DFT results

UWB4 in Cmmm; HSE03; density of states N(E) averaged over approximately EF ± 0.4 eV: 0.289 states/eV per atom; spin polarization near EF: -5.30 %
Pt3Bi2Se2 in I213, P on the Se site (P_Se), 1/8 substitution; HISS; density of states N(E) averaged over approximately EF ± 0.4 eV: 0.216 states/eV per atom
Ti12Zn2AlGa in Fm-3; DFT-LDA; density of states N(E) averaged over approximately EF ± 0.4 eV: 1.225 states/eV per atom
YCuSi in P63/mmc; HSE06 hybrid DFT; density of states N(E) averaged over approximately EF ± 0.4 eV: 0.322 states/eV per atom
Sc3Hf in Pmmn; GGA-PBEsol; density of states N(E) averaged over approximately EF ± 0.4 eV: 1.479 states/eV per atom; Voigt–Reuss–Hill shear modulus: 40.62 GPa; VRH Young's modulus: 102.0 GPa; frequency of the highest optical mode at Γ in the computed cell: 217.4 1/cm; νH: 0.256; polycrystalline longitudinal elastic wave velocity vl: 4.660 km s⁻¹
Y3ScAl4 in Im-3m; WC; density of states N(E) averaged over approximately EF ± 0.4 eV: 0.490 states/eV per atom
Zr4V3N7 in R3m, Sc on the Zr site (Sc_Zr) (site 2 of 4), dopant: Sc, 8.33%; HSE06 hybrid DFT (remark: doubtful: the cells may differ in a second way, such as a distortion that only some of them made, so their differences needn't come from the stated change); density of states N(E) averaged over approximately EF ± 0.4 eV: 0.253 states/eV per atom
Ta3Cu in Pm-3n, Nb substituting for Ta, 1 in 24; r2SCAN-L; density of states N(E) averaged over approximately EF ± 0.4 eV: 1.133 states/eV per atom
PdCu4Sb in F-43m, neutral Sb antisite on the Pd site (Sb_Pd), 24-atom supercell; rev-vdW-DF2; density of states N(E) averaged over approximately EF ± 0.4 eV: 0.307 states/eV per atom
TaMo3Se6Te2 in P3m1; BEEF-vdW; density of states N(E) averaged over approximately EF ± 0.4 eV: 0.270 states/eV per atom; spin polarization near EF: -1.73 %; largest atomic spin magnetic moment: 0.198 μB
TiIr2RhAl4 in R-3m, In on the Al site (In_Al) (8-fold site), 1/16 substitution; optB88-vdW (remark: not the ground state); density of states N(E) averaged over approximately EF ± 0.4 eV: 0.579 states/eV per atom; spin polarization near EF: 37.84 %; net magnetic moment of the simulation cell (spin only): 6.836 μB; largest atomic spin magnetic moment: 1.095 μB
YAuSi in Cmc21; GGA-PBEsol; density of states N(E) averaged over approximately EF ± 0.4 eV: 0.452 states/eV per atom; Voigt–Reuss–Hill shear modulus: 45.47 GPa; VRH Young's modulus: 118.3 GPa; νH: 0.301; polycrystalline longitudinal elastic wave velocity vl: 4.273 km s⁻¹; polycrystalline transverse sound velocity: 2.280 km s⁻¹